First-principles data

When CaNi4O8 in R-3m (+0.5% biaxial strain in the (0001) plane) is calculated with DFT (PBEsol), the net magnetic moment μ is 0.14 μB/atom.

We ran DFT (PBEsol) on PbHg2ZnTe4 in R3m and found that its average volume per atom is 35.3 Å3/atom.

When Ti4Ru3Cu in Pmmm is calculated with DFT (PBEsol), the heat of formation is -0.57 eV per atom.

When MnSb2 in I4/mcm is calculated with DFT (r2SCAN) (remark: doubtful), the spin polarization near the Fermi level is -18.74 %.

When TiPdP in P-62m is calculated with DFT (PBEsol), the resistivity ρ at 300 K is 120.2 μΩ cm.

When Cs3LiMoWO8 in P3m1 is calculated with PET-OMat-S (machine-learned potential) (remark: without LO-TO splitting), the highest optical phonon frequency at Γ is 898 cm⁻¹.

We ran hybrid DFT (HSE06) on KCuCl2 in R-3m and found that its computed band gap is 4.77 eV.

We ran r2SCAN+D4 on K2CaBr4 in C2/m (remark: doubtful) and found that its electron band mass is 0.39 m0.

When ScSb3Se4Te2 in Pm is calculated with r2SCAN+rVV10, the average volume per atom is 28.4 Å3/atom.

When W2Ru6Al3Ga in I4mm is calculated with PET-MAD-S 1.6 (machine-learned potential), the Voigt–Reuss–Hill shear modulus is 103.2 GPa, the Hill-averaged Young's modulus is 267.4 GPa, the highest zone-center phonon frequency of the computed cell is 373.2 cm⁻¹, the Poisson's ratio (Voigt–Reuss–Hill average) is 0.296, the speed of sound (longitudinal, polycrystalline) is 5.625 km s⁻¹ and the speed of sound (shear waves, polycrystal) is 3.029 km s⁻¹.

When Sc2ZrN3 in Immm (-1% uniaxial strain along [010]) is calculated with DFT (r2SCAN), the a-axis length is 3.209 Å, the lattice constant b is 4.471 Å, the lattice constant c is 9.625 Å, the volumetric mass density is 5.367 g/cc, the mean nearest-neighbor separation is 2.236 Å and the shortest bond length from N to its first coordination sphere is 2.236 Å.

When Ba2FeTaO6 (barium iron tantalate) in Fm-3m is calculated with DFT (PBEsol) (remark: not the ground state; doubtful: the gap is so narrow that the bands may be crossed or inverted), the computed band gap is 0.09 eV.

When LiAg3I4 in I-42m is calculated with DFT (r2SCAN), the a-axis length is 6.535 Å, the lattice constant c is 13.05 Å, the volumetric mass density is 4.993 g/cc, the mean nearest-neighbor separation is 2.800 Å, the shortest bond length from I to its first coordination sphere is 2.770 Å and the first-shell I bond distance (max.) is 2.851 Å.

When Sr2AuP in Fm-3m is calculated with SOGGA11, the average volume per atom is 28.2 Å3/atom.

When LuMoO4I in C2/m is calculated with optB88-vdW, the average volume per atom is 19.1 Å3/atom.

We ran mBEEF on TaTiMn4 in F-43m (remark: doubtful) and found that its net magnetic moment μ is 0.88 μB/atom.

We ran DFT (r2SCAN) on rocksalt zirconium nitride in Fm-3m (-1.6% biaxial strain in the (110) plane) and found that its resistivity ρ at 300 K is 13.4 μΩ cm. Experimentally, unstrained ZrN (fcc, Fm-3m) has a resistivity of 21 μΩ cm.

When SrPt4In in F-43m is calculated with DFT (r2SCAN), the D(E) averaged from about 0.2 eV below to about 0.2 eV above E_F is 0.322 states/eV per atom, the ħω_p (directional average) is 3.821 eV and the ⟨ρλ⟩ (orientational average) is 20.18 10⁻¹⁶ Ω m².

We ran SevenNet-0 (machine-learned potential) on PdNi3Si4 in Amm2 and found that its incompressibility is 173 GPa.

We ran DFT (PBEsol) on Sr3InO in Pm-3m and found that its heat of formation is -1.34 eV per atom.

When CaAuAl in P-62m is calculated with DFT (r2SCAN), the resistivity ρ at 300 K is 21.1 μΩ cm.

We ran optB86b-vdW on HfSc2B6 in P6/mmm and found that its heat of formation is -0.96 eV per atom.

We ran SevenNet-0 (machine-learned potential) on In4BAs4Sb in R3m and found that its incompressibility is 46 GPa.

We ran DFT (r2SCAN) on TiVB4 in Immm and found that its volumetric mass density is 4.842 g/cc, its mean nearest-neighbor separation is 1.931 Å, its a-axis length is 3.007 Å, its lattice constant b is 5.202 Å, its lattice constant c is 6.228 Å and its average Ti-site bond length (12 nearest neighbors) is 2.332 Å.